At the PBEsol level, MgInBr2Cl in #123 shows a highest phonon frequency at q = 0 for the cell used in the calculation of 337.4 1/cm.